| Compound | Space group | Case | Theory | Remark | Result |
|---|---|---|---|---|---|
| Ag₄P₂S₇ | C2/c | p-type conduction | r2SCAN+SOC | - | Seebeck coefficient S at T = 900 K and doping concentration 1e+18 cm⁻³ 716 uV/K; Seebeck coefficient S at T = 900 K and doping concentration 1e+19 cm⁻³ 518 uV/K; Seebeck coefficient S at T = 900 K and doping concentration 1e+20 cm⁻³ 320 uV/K; Seebeck coefficient S at T = 900 K and doping concentration 1e+21 cm⁻³ 126 uV/K |
| Ag2Te | P212121 | holes | r2SCAN+SOC | The undoped crystal's own electrons and holes change the coefficient by 10 μV/K or more up to 10²⁰ per cm³ at 300 K, up to 10²⁰ at 600 K and up to 10²⁰ at 900 K, and the second set's often at heavier doping and lower temperature too. Those values, of which some even have their sign reversed, hang on the overlap, and on giving electrons and holes the same relaxation time. r2SCAN can close a real gap. HSE06 gives these bands no gap | Seebeck coefficient S at T = 900 K and doping concentration 1e+18 cm⁻³ -11 uV/K; Seebeck coefficient S at T = 900 K and doping concentration 1e+19 cm⁻³ -1 uV/K; Seebeck coefficient S at T = 900 K and doping concentration 1e+20 cm⁻³ 71 uV/K; Seebeck coefficient S at T = 900 K and doping concentration 1e+21 cm⁻³ 93 uV/K |
| K2UGeO6 | P42/m | holes | HSE06+SOC | The holes are so heavy that they may hop rather than move in bands, which the calculation assumes | Seebeck coefficient S at T = 900 K and doping concentration 1e+18 cm⁻³ 788 uV/K; Seebeck coefficient S at T = 900 K and doping concentration 1e+19 cm⁻³ 589 uV/K; Seebeck coefficient S at T = 900 K and doping concentration 1e+20 cm⁻³ 391 uV/K; Seebeck coefficient S at T = 900 K and doping concentration 1e+21 cm⁻³ 193 uV/K |
| ordered Mg₀.₂Hg₀.₈Te | I4̄m2 | p-type conduction | r2SCAN+SOC | The undoped crystal's own electrons and holes change the coefficient by 10 μV/K or more up to 10¹⁹ per cm³ at 300 K, up to 10¹⁹ at 600 K and up to 10²⁰ at 900 K, and the second set's often at heavier doping and lower temperature too. Those values, of which some even have their sign reversed, hang on the gap, and on giving electrons and holes the same relaxation time. r2SCAN usually makes a gap too narrow. HSE06 gives these bands a gap of 0.22 eV | Seebeck coefficient S at T = 900 K and doping concentration 1e+18 cm⁻³ -65 uV/K; Seebeck coefficient S at T = 900 K and doping concentration 1e+19 cm⁻³ -8 uV/K; Seebeck coefficient S at T = 900 K and doping concentration 1e+20 cm⁻³ 181 uV/K; Seebeck coefficient S at T = 900 K and doping concentration 1e+21 cm⁻³ 82 uV/K |
| Ag₃Sc(AsO₄)₂ | C2/m | n-type conduction | HSE06+SOC | - | Seebeck coefficient S at T = 900 K and doping concentration 1e+18 cm⁻³ -518 uV/K; Seebeck coefficient S at T = 900 K and doping concentration 1e+19 cm⁻³ -322 uV/K; Seebeck coefficient S at T = 900 K and doping concentration 1e+20 cm⁻³ -144 uV/K |
| As2Se2S | R3m | holes | HSE06+SOC | - | Seebeck coefficient S at T = 900 K and doping concentration 1e+18 cm⁻³ 490 uV/K; Seebeck coefficient S at T = 900 K and doping concentration 1e+19 cm⁻³ 535 uV/K; Seebeck coefficient S at T = 900 K and doping concentration 1e+20 cm⁻³ 342 uV/K; Seebeck coefficient S at T = 900 K and doping concentration 1e+21 cm⁻³ 154 uV/K |
| MoP₂ | Cmc2₁ | p-type conduction | HSE06+SOC | - | Seebeck coefficient S at T = 900 K and doping concentration 1e+18 cm⁻³ -2 uV/K; Seebeck coefficient S at T = 900 K and doping concentration 1e+19 cm⁻³ -2 uV/K; Seebeck coefficient S at T = 900 K and doping concentration 1e+20 cm⁻³ 0 uV/K; Seebeck coefficient S at T = 900 K and doping concentration 1e+21 cm⁻³ 15 uV/K |
| Y₃GaC | Pm3̄m | n-type conduction | r2SCAN+SOC | The undoped crystal's own electrons and holes change the coefficient by 10 μV/K or more up to 10²⁰ per cm³ at 300 K, up to 10²⁰ at 600 K and up to 10²¹ at 900 K, and the second set's often at heavier doping and lower temperature too. Those values hang on the overlap, and on giving electrons and holes the same relaxation time. r2SCAN can close a real gap. HSE06 gives these bands no gap | Seebeck coefficient S at T = 900 K and doping concentration 1e+18 cm⁻³ -17 uV/K; Seebeck coefficient S at T = 900 K and doping concentration 1e+19 cm⁻³ -19 uV/K; Seebeck coefficient S at T = 900 K and doping concentration 1e+20 cm⁻³ -38 uV/K; Seebeck coefficient S at T = 900 K and doping concentration 1e+21 cm⁻³ -93 uV/K |
| C8H4O4Sn | C2 | holes | HSE06+SOC | The holes are so heavy that they may hop rather than move in bands, which the calculation assumes | Seebeck coefficient S at T = 900 K and doping concentration 1e+18 cm⁻³ 764 uV/K; Seebeck coefficient S at T = 900 K and doping concentration 1e+19 cm⁻³ 566 uV/K; Seebeck coefficient S at T = 900 K and doping concentration 1e+20 cm⁻³ 366 uV/K; Seebeck coefficient S at T = 900 K and doping concentration 1e+21 cm⁻³ 157 uV/K |
| Ca2RuH6 | Fm-3m | holes | HSE06+SOC | The holes are so heavy that they may hop rather than move in bands, which the calculation assumes | Seebeck coefficient S at T = 900 K and doping concentration 1e+18 cm⁻³ 944 uV/K; Seebeck coefficient S at T = 900 K and doping concentration 1e+19 cm⁻³ 746 uV/K; Seebeck coefficient S at T = 900 K and doping concentration 1e+20 cm⁻³ 547 uV/K; Seebeck coefficient S at T = 900 K and doping concentration 1e+21 cm⁻³ 350 uV/K |
| ZnCrO4 | Cmcm | holes | HSE06+SOC | - | Seebeck coefficient S at T = 900 K and doping concentration 1e+18 cm⁻³ 739 uV/K; Seebeck coefficient S at T = 900 K and doping concentration 1e+19 cm⁻³ 541 uV/K; Seebeck coefficient S at T = 900 K and doping concentration 1e+20 cm⁻³ 348 uV/K; Seebeck coefficient S at T = 900 K and doping concentration 1e+21 cm⁻³ 186 uV/K |
| SrNb₂O₆ | C2/m | n-type conduction | r2SCAN+SOC | - | Seebeck coefficient S at T = 900 K and doping concentration 1e+18 cm⁻³ -730 uV/K; Seebeck coefficient S at T = 900 K and doping concentration 1e+19 cm⁻³ -532 uV/K; Seebeck coefficient S at T = 900 K and doping concentration 1e+20 cm⁻³ -336 uV/K; Seebeck coefficient S at T = 900 K and doping concentration 1e+21 cm⁻³ -160 uV/K |
| ordered ZnGe₀.₅Si₀.₅N₂ | P2₁ | p-type conduction | HSE06+SOC | - | Seebeck coefficient S at T = 900 K and doping concentration 1e+18 cm⁻³ 848 uV/K; Seebeck coefficient S at T = 900 K and doping concentration 1e+19 cm⁻³ 650 uV/K; Seebeck coefficient S at T = 900 K and doping concentration 1e+20 cm⁻³ 452 uV/K; Seebeck coefficient S at T = 900 K and doping concentration 1e+21 cm⁻³ 257 uV/K |
| orthorhombic PdSe2 | Pbca | electrons | r2SCAN+SOC | The undoped crystal's own electrons and holes change the coefficient by 10 μV/K or more up to 10²⁰ per cm³ at 300 K, up to 10²⁰ at 600 K and up to 10²⁰ at 900 K, and the second set's often at heavier doping and lower temperature too. Those values hang on the overlap, and on giving electrons and holes the same relaxation time. r2SCAN can close a real gap. HSE06 gives these bands a gap of 0.57 eV | Seebeck coefficient S at T = 900 K and doping concentration 1e+18 cm⁻³ -26 uV/K; Seebeck coefficient S at T = 900 K and doping concentration 1e+19 cm⁻³ -31 uV/K; Seebeck coefficient S at T = 900 K and doping concentration 1e+20 cm⁻³ -74 uV/K; Seebeck coefficient S at T = 900 K and doping concentration 1e+21 cm⁻³ -114 uV/K |
| Cu2CdSiS4 | Pmn21 | electrons | r2SCAN+SOC | - | Seebeck coefficient S at T = 900 K and doping concentration 1e+18 cm⁻³ -459 uV/K; Seebeck coefficient S at T = 900 K and doping concentration 1e+19 cm⁻³ -267 uV/K; Seebeck coefficient S at T = 900 K and doping concentration 1e+20 cm⁻³ -111 uV/K |
| ordered PtSe₀.₅S₀.₅ | P4̄m2 | n-type conduction | HSE06+SOC | - | Seebeck coefficient S at T = 900 K and doping concentration 1e+18 cm⁻³ -688 uV/K; Seebeck coefficient S at T = 900 K and doping concentration 1e+19 cm⁻³ -492 uV/K; Seebeck coefficient S at T = 900 K and doping concentration 1e+20 cm⁻³ -296 uV/K; Seebeck coefficient S at T = 900 K and doping concentration 1e+21 cm⁻³ -124 uV/K |